Calculated properties

CdO in F-43m, No. 216, (110) facet, film 14.2 angstroms in thickness by PBE (remark: doubtful: it includes the strain energy of another functional's geometry) => surface energy per unit area 0.74 J m⁻²; vs experiment: CdO (Fm-3m): mean surface energy 0.5 J/m² (rough surface enthalpy from heat of dissolution of powder, heat of solution calorimetry)
hexagonal close-packed Pb, (0001) facet, film 14.6 angstroms in thickness by LDA (VWN) (remark: doubtful: it includes the strain energy of another functional's geometry) => surface energy per unit area 0.48 J m⁻²; vs experiment: Pb (Fm-3m): mean surface energy 0.62 J/m² (high temperature, near melting point)
Zn<sub>2</sub>CuAg in P4/mmm, No. 123, (110) facet, film 8.5 angstroms in thickness by LDA (remark: doubtful: it includes the strain energy of another functional's geometry) => surface energy per unit area 1.39 J m⁻²
Nb<sub>3</sub>N<sub>5</sub> in Cmcm, No. 63, (001) facet, film 5.2 angstroms in thickness by PBE => surface energy per unit area 1.50 J m⁻²
Co<sub>2</sub>GeSi in P2<sub>1</sub>, No. 4, (001) facet, film 17.9 angstroms in thickness by PBE (remark: doubtful: it includes the strain energy of another functional's geometry) => surface energy per unit area 1.78 J m⁻²
PdRuSi<sub>4</sub> in R-3m, No. 166, (11-20) facet, film 8.1 angstroms in thickness by PBE => surface energy per unit area 1.14 J m⁻²
Cu<sub>3</sub>Ni<sub>2</sub> in C2/m, No. 12, (001) facet, film 10.6 angstroms in thickness by PBEsol => surface energy per unit area 2.59 J m⁻²
wurtzite CdS in P63mc, (11-20) surface, 10.3 Å film by PW91 (remark: doubtful: it includes the strain energy of another functional's geometry) => surface energy per unit area 0.33 J m⁻²
rocksalt HfC in Fm-3m, No. 225, (110) facet, film 13.0 angstroms in thickness by PBE (remark: doubtful: it includes the strain energy of another functional's geometry) => surface energy per unit area 3.70 J m⁻²; vs experiment: HfC (phase not stated): mean surface energy 1.825 J/m² (1773 K, multiphase equilibrium)
Co<sub>4</sub>Fe in Immm, No. 71, (001) facet, film 6.3 angstroms in thickness by vdW-DF-cx (remark: doubtful: it includes the strain energy of another functional's geometry) => surface energy per unit area 3.24 J m⁻²
ZnYAsO in P4/nmm, No. 129, (100) facet, film 5.9 angstroms in thickness by PBE => surface energy per unit area 0.94 J m⁻²
Ni<sub>2</sub>GeSi in P2<sub>1</sub>/m, No. 11, (001) facet, film 11.5 angstroms in thickness by PET-OMat-S (machine-learned potential) => surface energy per unit area 1.25 J m⁻²
PbMg<sub>2</sub> in Fm-3m, No. 225, (111) facet, film 12.0 angstroms in thickness by r2SCAN (remark: doubtful: it includes the strain energy of another functional's geometry) => surface energy per unit area 0.47 J m⁻²
AlMg in R-3m, No. 166, (10-10) facet, film 6.2 angstroms in thickness by PBE+D3(BJ) (remark: doubtful: it includes the strain energy of another functional's geometry) => surface energy per unit area 1.02 J m⁻²
epsilon-TaN in P-62m, No. 189, (10-10) facet, film 16.6 angstroms in thickness by PBE => surface energy per unit area 2.66 J m⁻²
NiPd<sub>2</sub>IrGe<sub>2</sub> in P-4m2, No. 115, (001) facet, film 6.4 angstroms in thickness by PBE (remark: doubtful: it includes the strain energy of another functional's geometry) => surface energy per unit area 1.16 J m⁻²